Calculated properties

BaSrPb2S4 in P2/m
functional: PBEsol
bulk modulus: 55 GPa

HfZrSe2Te2 in P-3m1
functional: r²SCAN+rVV10
lattice constant a: 3.878 Å
lattice constant c: 26.05 Å
density: 6.682 g/cm³
mean distance to the nearest neighbour: 2.751 Å

BaSe (barium selenide) in P6_3/mmc
functional: BEEF-vdW
elastic constant C33: 80.36 GPa
elastic constant C44: 18.53 GPa
Poisson's ratio (Hill average): 0.269
longitudinal speed of sound in a polycrystal: 3.443 km/s
transverse speed of sound in a polycrystal: 1.937 km/s
elastic Debye temperature: 192.2 K

HfTiGe2O8 in Imm2, +0.75% biaxial strain in the (001) plane
functional: PBEsol
volume: 10.6 Å³/atom